{"formula": "titanium manganese gallium carbide TiMn3Ga2C2", "sg": "P3m1", "xc": "r²SCAN", "per-atom electron population of the occupied Ga(4p) states": 2.3, "band center ε_4p − EF of occupied Ga states [eV]": -3.60, "per-atom electron population of the occupied C(2p) states": 3.4, "band center ε_2p − EF of occupied C states [eV]": -5.02}
{"formula": "ScZrAu6 intermetallic", "sg": "Pmm2", "xc": "r²SCAN", "average imaginary part of the interband relative permittivity (800–2500 nm)": 35}
{"formula": "C6H8FeKN3O10", "sg": "P2/c", "xc": "r2SCAN+U+rVV10", "energy above the hull (EAH) [meV atom⁻¹]": 115, "theoretical density [g/cm^3]": 2.12}
{"formula": "AsP", "sg": "P21/m", "xc": "r2SCAN+rVV10", "per-atom electron population of the occupied As(4s) states": 1.8, "band center ε_4s − EF of occupied As states [eV]": -11.13, "per-atom electron population of the occupied As(4p) states": 3.1, "band center ε_4p − EF of occupied As states [eV]": -4.33, "per-atom electron population of the occupied P(3p) states": 3.3, "band center ε_3p − EF of occupied P states [eV]": -4.65}